Co impurity at a coherent Rh(111)–Ru(0001) interface, areal solute density 1/0.75 nm⁻², commensurate 1:1 surface cells, θ = 0°, ε(Ru) = -0.6%, -0.6% / RPBE (remark: the same calculation in r2SCAN missed its lab check; an idealized interface, with no sites tried inside the Ru; the conductor would break within itself first) / ΔW_sep per solute atom (Rice-Wang), solute on the Ru fracture surface, negative for embrittlement 0.67 eV
Ta replacing Si at the (131) twin boundary in C54-phase TiSi2, one impurity atom per 0.73 nm², a being the shortest cell edge and c the longest / DFT-r2SCAN (remark: not checked against measurements) / Rice-Wang embrittlement energy per solute atom, signed negative for embrittlers and positive for cohesion enhancers, solute at its lowest-energy site on either fracture surface -0.03 eV / W_sep(segregated) − W_sep(clean), solute at the lowest-energy site on either fracture surface -0.01 J m⁻² / ΔE_seg,surf vs substitutional site in bulk TiSi2, most stable site on either fracture surface, negative if bound -1.07 eV
Ir-site Sn at the [1-10] symmetric tilt Σ3 (111) grain boundary in CsCl-type IrAl, A = 0.62 nm² per solute / RPBE (remark: not checked against measurements; the fracture surfaces are metastable) / Rice-Wang embrittlement energy per solute atom, signed negative for embrittlers and positive for cohesion enhancers, solute at its lowest-energy site on either fracture surface -2.81 eV
O solute at the Σ5(310)[001] STGB in bcc W, A = 0.79 nm² per solute / RPBE (remark: only its sign in r2SCAN was checked against measurements) / Rice-Wang embrittlement energy per solute atom, signed negative for embrittlers and positive for cohesion enhancers, solute not redistributed after cleavage -2.88 eV
Zn at the Mo/TiN coincidence phase boundary, (110) plane of Mo against the Ti-terminated (111) plane of TiN, 1 solute per 0.98 nm², 14:13 surface unit cell match, twist angle 0.8°, TiN strain 0.2% and -2.7% / DFT-PBEsol (remark: the same calculation in r2SCAN missed its lab check; an idealized interface, with no sites tried inside the TiN) / change in Griffith work of interfacial separation per solute atom (Rice-Wang, negative if embrittling), solute on the TiN fracture surface -0.41 eV
Al substituting for Mo at the coincidence interface of tetragonal MoSi2(110) with N-terminated WC-type TaN(0001), one solute atom per 0.71 nm², matched at 4:9 surface cells, rotated by 0.1°, TaN strained by 2.8% and 2.5% / RPBE (remark: the same calculation in r2SCAN missed its lab check; an idealized interface, with no sites tried inside the TaN; a lower, rearranged form isn't counted; the fracture surfaces are metastable) / change in Griffith work of interfacial separation per solute atom (Rice-Wang, negative if embrittling), solute on the MoSi2 fracture surface -0.20 eV
Mo at the coincidence heterointerface of Ir(111) on Si-terminated 3C-SiC(111), 1 solute per 0.77 nm², 4:3 surface unit cell match, twist angle 30°, SiC strain 1.9% and 1.9% / DFT-PBEsol (remark: the same calculation in r2SCAN missed its lab check; an idealized interface, with no sites tried inside the SiC; the conductor would break within itself first) / ΔW_sep per solute atom (Rice-Wang), solute on the Ir fracture surface, negative for embrittlement -0.25 eV
Ru replacing Al at the coincidence interface of NiAl(110) with O-terminated α-quartz SiO2(0001), 1 solute per 1.74 nm², 15:8 surface unit cell match, twist angle 30°, SiO2 strain 2.9% and 0.8% / DFT-PBEsol (remark: the same calculation in r2SCAN missed its lab check; an idealized interface, with no sites tried inside the SiO2; the partner has distorted; the conductor would break within itself first; the fracture surfaces are metastable; the bare oxygen-rich face may have a lower form) / change in Griffith work of interfacial separation per solute atom (Rice-Wang, negative if embrittling), solute on the NiAl fracture surface -1.03 eV